DFT results

HSE06 gives Cu3Pd5Sn3 in Cm a cell volume per atom of 15.7 Å^3/atom.